Computed values

| Crystal | Symmetry | System | Method | Remark | Result |
|---|---|---|---|---|---|
| α-cristobalite SiO2(101) with 2.4 OSiMe3 and 2.4 OH per nm² | - | loss peak (mostly the O-H stretch of OH bonded to Si) in the infrared difference spectrum (after less before, reacting groups only, field normal to the surface, 20 cm-1 line width) of the step O-H* + HfCl4 → O-HfCl3* + HCl, 1.6 nm² cell | r2SCAN+rVV10 | such values missed their lab check in r2SCAN+rVV10; one of several forms of this termination; the product may have lower forms | harmonic wavenumber 3786 cm-1 |
| amorphous HfO₂ with a surface OH density of 6.7 nm⁻² | - | band of the bend of OH bonded to two Hf (the 3rd highest in wavenumber of 4 such; one mode per cell) at the reacting site before the step O-H* + HfCl4 → O-HfCl3* + HCl, computational cell 1.2 nm² in area | r2SCAN+rVV10 | such values missed their lab check in r2SCAN+rVV10; one small patch, and a learned potential made the glass | harmonic wavenumber 722 cm-1; harmonic wavenumber with D in place of H 527 cm-1 |
| β-Si3N4(10-10) with 4.5 NH2 and 4.5 NH per nm² | - | band of the antisymmetric Si-N stretch of NH bonded to two Si (one mode per cell) at the reacting site after the step N-H* + SiMe3(NMe2) → N-SiMe3* + HNMe2, 1.3 nm² cell | PBEsol | such values missed their lab check in r2SCAN+rVV10; the product may have lower forms | harmonic wavenumber 933 cm-1 |
| otherwise bare Si(001)(2×1) capped by a single Ge layer | - | band of the Si-H stretch of SiH bonded to two Ge and Si (one mode per cell) at the reacting site after the step SiH2* → SiH* + H* (bridging neighbouring atoms of two dimers in one row (Ge and Ge)), computational cell 2.4 nm² in area | rev-vdW-DF2 | the product may have lower forms | harmonic wavenumber 1968 cm-1 |
| Ru(0001) surface with a (2×2) overlayer of O in hcp hollows at 0.25 ML coverage | - | band of the umbrella of CH3 bonded to Al (one mode per cell) at the reacting site after the step AlMe3 → AlMe2* + Me*, computational cell 1.0 nm² in area | rev-vdW-DF2 | such values missed their lab check in r2SCAN+rVV10; the product may have lower forms | harmonic wavenumber 1170 cm-1 |
| hexagonal La₂O₃ | P-3m1, trigonal | aluminum–hydrogen defect pair (Al_La–Hᵢ), charge -1, Cs symmetry, local vibrational mode: the 2nd highest of 7 | r2SCAN | - | harmonic wavenumber 918 cm-1; harmonic wavenumber (70-site cell, one k-point) 908 cm-1 |
| bare monoclinic ZrO2(-111) | - | band of the umbrella of CH3 bonded to Si (3 modes per cell) at the reacting site after the step SiMe3(NMe2) → SiMe3* + NMe2*, 1.3 nm² cell | PBEsol | such values missed their lab check in r2SCAN+rVV10; the product may have lower forms | harmonic wavenumber (intensity-weighted mean) 1203 cm-1 |
| Mo(110) (clean) | - | band of the wag of CH2 bonded to C and Ru (the lower in wavenumber of 2 such; one mode per cell) at the reacting site after the step Ru(dmbd)(CO)3 → Ru(dmbd)(CO)2* + CO* (dmbd = 2,3-dimethylbutadiene), computational cell 1.1 nm² in area | r2SCAN+rVV10 | such values missed their lab check in r2SCAN+rVV10; the product may have lower forms | harmonic wavenumber 890 cm-1; harmonic wavenumber with D in place of H 693 cm-1 |
| 3C-SiC | - | phosphorus–vacancy defect pair (P_Si–V_Si), 3C polytype, charge -1, Cs symmetry, local vibrational mode: the 3rd highest of 3, mostly of atoms other than the defect's P, in a phonon gap | PBEsol at r2SCAN's lattice | its lab check passed, but had no case like this | harmonic wavenumber 718 cm-1 |